Simulation summary

Q: What does HSE give for Cl on O's site in alpha-TeO2 in P41212?
A: The (1−/1+) thermodynamic transition level above the valence band edge is 3.08 eV and the (1−/1+) thermodynamic transition level below the conduction band edge is 1.07 eV.

Q: What does r2SCAN with HSE06 band edges give for Nb on W's site in Rb2WO4 in C2/m (remark: further charges may be stable)?
A: The (1−/0) thermodynamic transition level above the valence band edge is 2.56 eV and the (1−/0) thermodynamic transition level below the conduction band edge is 3.61 eV.